{"compound": "BeCd₂SSe₂", "space_group": "Imm2", "method": "DFT-r2SCAN", "transverse acoustic velocity v_T in polycrystalline form [km/s]": 2.081, "Debye temperature from elastic wave velocities [K]": 243.4}
{"compound": "Ba₃Li₃CdAu₄", "space_group": "Cm", "method": "WC", "density of states N(E) averaged over approximately E_F ± 0.4 eV [states/eV per atom]": 0.500}
{"compound": "CdGa₂GeAs₄", "space_group": "I4̄2m", "system": "on the lattice of CdGa2SnAs4", "method": "DFT-r2SCAN", "incompressibility [GPa]": 50}
{"compound": "Zr₂N₂O", "space_group": "I4/mmm", "system": "+3% biaxial strain in the (100) plane", "method": "SCAN+rVV10", "mean atomic volume [Å3/atom]": 18}
{"compound": "ordered In₀.₂Ga₀.₈P₀.₄As₀.₆", "space_group": "Imm2", "method": "vdW-DF", "mean atomic volume [Å3/atom]": 25}
{"compound": "TaAsTe", "space_group": "P4/nmm", "method": "MACE-MPA-0 (machine-learned potential)", "remark": "without LO-TO splitting", "ω_max(Γ) [cm⁻¹]": 222}
{"compound": "Zn₂MoO₄", "space_group": "C2/c", "system": "+2.4% uniaxial strain along [010]", "method": "DFT-r2SCAN", "lattice constant a [Å]": 7.846, "b-axis length [Å]": 11.19, "unit cell dimension c [Å]": 4.766, "theoretical density [g/cm³]": 5.116, "average nearest-neighbor distance [Å]": 1.862, "shortest Mo nearest-neighbour distance [Å]": 1.774}
{"compound": "NaHSe", "space_group": "P4/nmm", "method": "r2SCAN+D3(BJ)", "optical absorption threshold at 10 per micron [eV]": 4.905, "R at 589 nm [%]": 10.24, "RI at 589 nm": 1.941, "Im(ñ) at 589 nm": 0.000, "RI at 193 nm": 3.064, "Im(ñ) at 193 nm": 1.134}